{"compound": "CCCH₂CCCHCHCH ring adsorbed on Al/Ir-terminated IrAl(110)", "method": "rev-vdW-DF2", "net Bader charge of the adsorbate [e]": -1.91, "ΔΦ (after minus before adsorption) at one adsorbate per 1.02 nm² [eV]": -0.85, "top harmonic vibrational frequency of the adsorbed species [cm⁻¹]": 3068}
{"compound": "CN adsorbed on Rh(211)", "method": "rev-vdW-DF2", "net Bader charge of the adsorbate [e]": -0.72, "ΔΦ (after minus before adsorption) at one adsorbate per 1.07 nm² [eV]": 0.14, "top harmonic vibrational frequency of the adsorbed species [cm⁻¹]": 1268}
{"compound": "AlCl₃ adsorbed on the clean GaSb(110) surface", "system": "molecular adsorbate, areal density 0.63 nm⁻²", "method": "r2SCAN+rVV10", "net Bader charge of the adsorbate [e]": -0.09, "vacuum level shift upon adsorption [eV]": 0.45}
{"compound": "adsorbed [Ir(acac)(CO)] on the (111) surface of iridium", "system": "acac: acetylacetonate", "method": "rev-vdW-DF2", "net Bader charge of the adsorbate [e]": 0.00, "ΔΦ (after minus before adsorption) at one adsorbate per 1.61 nm² [eV]": -0.77, "top harmonic vibrational frequency of the adsorbed species [cm⁻¹]": 3117}
{"compound": "CC(CF₃)O on Ru(0001)", "method": "rev-vdW-DF2", "net Bader charge of the adsorbate [e]": -1.06, "ΔΦ (after minus before adsorption) at one adsorbate per 1.02 nm² [eV]": 0.51, "top harmonic vibrational frequency of the adsorbed species [cm⁻¹]": 1250}
{"compound": "TaF adsorbate on Al₃Ta(110), Al-terminated", "method": "rev-vdW-DF2", "net Bader charge of the adsorbate [e]": -0.79, "ΔΦ (after minus before adsorption) at one adsorbate per 1.4 nm² [eV]": 0.45, "top harmonic vibrational frequency of the adsorbed species [cm⁻¹]": 629}
{"compound": "BBB* on Si-terminated PtSi(011) (setting with b < a < c)", "method": "rev-vdW-DF2", "net Bader charge of the adsorbate [e]": -1.23, "ΔΦ (after minus before adsorption) at one adsorbate per 1.58 nm² [eV]": -0.05, "top harmonic vibrational frequency of the adsorbed species [cm⁻¹]": 1396}
{"compound": "Cl(ads) on bare Ta(110), atomic adsorption", "system": "coverage of 0.81 × 10¹⁴ cm⁻²", "method": "r2SCAN+rVV10", "net Bader charge of the adsorbate [e]": -0.72, "change in surface work function due to the adsorbate [eV]": -0.13, "absolute Hirshfeld spin moment of the adsorbate [Bohr magnetons]": 0.00}
{"compound": "SiPh(OMe)3 adsorbed on Si(100)-(2×1), with one OH and one H on each dimer, and every OH on the same side of the row", "system": "molecular adsorbate, areal density 0.42 nm⁻²", "method": "r2SCAN+rVV10", "net Bader charge of the adsorbate [e]": 0.06, "vacuum level shift upon adsorption [eV]": -0.45}
{"compound": "O₃ adsorbed on the clean InP(110) surface", "system": "molecular adsorbate, areal density 0.68 nm⁻²", "method": "r2SCAN+rVV10", "remark": "at best metastable, as a reacted form is lower in r2SCAN+rVV10", "net Bader charge of the adsorbate [e]": -0.80, "vacuum level shift upon adsorption [eV]": 0.17, "absolute Hirshfeld spin moment of the adsorbate [Bohr magnetons]": 0.84}
{"compound": "CF₃I adsorbed on the hydroxylated α-Al₂O₃ (0001) surface (15.3 bridging OH nm⁻²)", "system": "molecular adsorbate, areal density 0.73 nm⁻²", "method": "r2SCAN+rVV10", "net Bader charge of the adsorbate [e]": -0.04, "vacuum level shift upon adsorption [eV]": 0.58}
{"compound": "SiClN(C(CH3)(NCH(CH3)2))(CH(CH3)2) adsorbed on Co/Si-terminated CoSi(100)", "method": "rev-vdW-DF2", "net Bader charge of the adsorbate [e]": -0.16, "ΔΦ (after minus before adsorption) at one adsorbate per 1.56 nm² [eV]": -1.09, "top harmonic vibrational frequency of the adsorbed species [cm⁻¹]": 3091}
{"compound": "SiMe3Cl adsorbed on amorphous SiO2 with 2.1 OSiMe3 and 2.1 OH per nm²", "system": "molecular adsorbate, areal density 0.69 nm⁻²", "method": "r2SCAN+rVV10", "remark": "one small patch, and a learned potential made the glass", "net Bader charge of the adsorbate [e]": 0.02, "vacuum level shift upon adsorption [eV]": 0.01}
{"compound": "H(ads) on bare Ti(0001), atomic adsorption", "system": "coverage of 0.84 × 10¹⁴ cm⁻²", "method": "r2SCAN+rVV10", "remark": "the slab's magnetism is unchecked; the slab's magnetism is probably much exaggerated; some Bader basins are ill defined", "net Bader charge of the adsorbate [e]": -0.71}
{"compound": "Ti(HF)(NH)F adsorbed on N/Ti-terminated TiN(100)", "method": "rev-vdW-DF2", "remark": "some starts fell apart, so it may be short-lived", "net Bader charge of the adsorbate [e]": -0.37, "ΔΦ (after minus before adsorption) at one adsorbate per 1.07 nm² [eV]": 0.47, "top harmonic vibrational frequency of the adsorbed species [cm⁻¹]": 3435}
{"compound": "CH2C(O)CHCHCHCHCH adsorbed on Mo(110)", "method": "rev-vdW-DF2", "net Bader charge of the adsorbate [e]": -2.20, "ΔΦ (after minus before adsorption) at one adsorbate per 1.12 nm² [eV]": -0.68, "top harmonic vibrational frequency of the adsorbed species [cm⁻¹]": 3055}
{"compound": "atomic Cu adsorbed on Al-terminated θ-CuAl2(001) precovered with 6.8 CH3 per nm²", "system": "periodic surface cell of 1.46 square nanometres", "method": "rev-vdW-DF2", "remark": "the surface itself rearranges; the layer rearranges into a higher form than its reference, and a lower one may exist; an adsorbed atom has sunk below the surface", "net Bader charge of the adsorbate [e]": -1.61, "ΔΦ (after minus before adsorption) [eV]": -0.03, "top harmonic vibrational frequency of the adsorbed species [cm⁻¹]": 205}
{"compound": "adsorbed Co(PF₃)₄ on Al/Co-terminated CoAl(110)", "method": "rev-vdW-DF2", "net Bader charge of the adsorbate [e]": -1.18, "ΔΦ (after minus before adsorption) at one adsorbate per 1.6 nm² [eV]": 0.54, "top harmonic vibrational frequency of the adsorbed species [cm⁻¹]": 857}
{"compound": "SiH4 adsorbed on fluorinated MgO(111), with 13.1 bridging F per nm²", "system": "molecular adsorbate, areal density 1.09 nm⁻²", "method": "r2SCAN+rVV10", "net Bader charge of the adsorbate [e]": 0.01, "vacuum level shift upon adsorption [eV]": 0.02}
{"compound": "Si₂H₆ adsorbed on Si-terminated TaSi₂(101̄2) precovered with 6.5 I per nm²", "system": "periodic surface cell of 1.53 square nanometres", "method": "rev-vdW-DF2", "remark": "the surface itself rearranges; an adsorbed state may be short-lived; the search may have missed a lower arrangement of the layer", "net Bader charge of the adsorbate [e]": -0.02, "ΔΦ (after minus before adsorption) [eV]": -0.04, "top harmonic vibrational frequency of the adsorbed species [cm⁻¹]": 2167}
{"compound": "SiHN(CH3)2 adsorbed on Si-terminated Mo3Si(110)", "method": "rev-vdW-DF2", "remark": "some starts fell apart, so it may be short-lived", "net Bader charge of the adsorbate [e]": -0.07, "ΔΦ (after minus before adsorption) at one adsorbate per 1.35 nm² [eV]": -0.47, "top harmonic vibrational frequency of the adsorbed species [cm⁻¹]": 3025}
{"compound": "AlMe3 adsorbed on aminated monoclinic HfO2(001), with 3.8 bridging NH2 and 3.8 bridging OH per nm²", "system": "molecular adsorbate, areal density 0.95 nm⁻²", "method": "r2SCAN+rVV10", "remark": "the surface is metastable, as it has a lower form", "net Bader charge of the adsorbate [e]": 0.04, "vacuum level shift upon adsorption [eV]": 0.89}
{"compound": "β-Si₃N₄(0001) surface bearing 6.0 NH₂ and 6.0 NH per nm², with adsorbed COS", "system": "molecular adsorbate, areal density 0.67 nm⁻²", "method": "r2SCAN+rVV10", "net Bader charge of the adsorbate [e]": -0.02, "vacuum level shift upon adsorption [eV]": 0.12}
{"compound": "adsorbed Rh(CH₂CHCH) on Al/Rh-terminated RhAl(110)", "method": "rev-vdW-DF2", "net Bader charge of the adsorbate [e]": -1.08, "ΔΦ (after minus before adsorption) at one adsorbate per 1.01 nm² [eV]": -0.62, "top harmonic vibrational frequency of the adsorbed species [cm⁻¹]": 3093}